{"formula": "gaseous Cr(CO)4(PF3)", "case": "name: tetracarbonyl(trifluorophosphine)chromium", "xc": "binary-encounter-Bethe (BEB) theory on G0W0 levels//ωB97X-D3(BJ)", "remark": "not checked against measurements", "maximum total ionisation cross section by electron impact [Å²]": 22.0, "peak position of the electron-impact ionization cross section [eV]": 98}
{"formula": "gaseous Mg(SiMe3)Cl", "case": "name: chloro(trimethylsilyl)magnesium", "xc": "binary-encounter-Bethe (BEB) theory on G0W0 levels//ωB97X-D3(BJ)", "remark": "this method missed its lab check", "maximum total ionisation cross section by electron impact [Å²]": 20.1}
{"formula": "gaseous AsPhCl2", "case": "name: dichloro(phenyl)arsine", "xc": "binary-encounter-Bethe (BEB) theory on Hartree-Fock orbitals with an ωB97M-V threshold", "remark": "this method missed its lab check", "maximum total ionisation cross section by electron impact [Å²]": 21.5}
{"formula": "gaseous CrO2I2", "case": "name: diiododioxochromium", "xc": "binary-encounter-Bethe (BEB) theory on G0W0 levels//ωB97X-D3(BJ)", "remark": "not checked against measurements", "maximum total ionisation cross section by electron impact [Å²]": 16.3, "peak position of the electron-impact ionization cross section [eV]": 68}
{"formula": "gaseous In(allyl)", "case": "name: (allyl)indium", "xc": "binary-encounter-Bethe (BEB) theory on Hartree-Fock orbitals with an ωB97M-V threshold", "remark": "this method missed its lab check; a structure keeps a stray imaginary mode", "maximum total ionisation cross section by electron impact [Å²]": 12.4}
{"formula": "gaseous MoCl5(SMe)", "case": "name: pentachloro(methanethiolato)molybdenum", "xc": "binary-encounter-Bethe (BEB) theory on G0W0 levels//ωB97X-D3(BJ)", "remark": "not checked against measurements; spin-contaminated", "maximum total ionisation cross section by electron impact [Å²]": 29.7, "peak position of the electron-impact ionization cross section [eV]": 68}
{"formula": "gaseous PbBr3", "case": "name: lead tribromide", "xc": "binary-encounter-Bethe (BEB) theory on G0W0 levels//ωB97X-D3(BJ)", "remark": "this method missed its lab check; too low, as an outer core shell is left out", "maximum total ionisation cross section by electron impact [Å²]": 17.3}
{"formula": "gaseous GaMe2(nBu)", "case": "name: butyldimethylgallium", "xc": "binary-encounter-Bethe (BEB) theory on G0W0 levels//ωB97X-D3(BJ)", "remark": "this method missed its lab check", "maximum total ionisation cross section by electron impact [Å²]": 21.9}
{"formula": "gaseous GaMe(nBu)", "case": "name: butyl(methyl)gallium", "xc": "binary-encounter-Bethe (BEB) theory on Hartree-Fock orbitals with an ωB97M-V threshold", "remark": "this method missed its lab check", "maximum total ionisation cross section by electron impact [Å²]": 17.1}
{"formula": "gaseous ZnPh", "case": "name: phenylzinc", "xc": "binary-encounter-Bethe (BEB) theory on Hartree-Fock orbitals with an ωB97M-V threshold", "remark": "this method missed its lab check", "maximum total ionisation cross section by electron impact [Å²]": 15.6}
{"formula": "gaseous ZrH(iPr)3", "case": "name: hydridotriisopropylzirconium", "xc": "binary-encounter-Bethe (BEB) theory on G0W0 levels//ωB97X-D3(BJ)", "remark": "not checked against measurements", "maximum total ionisation cross section by electron impact [Å²]": 34.4, "peak position of the electron-impact ionization cross section [eV]": 68}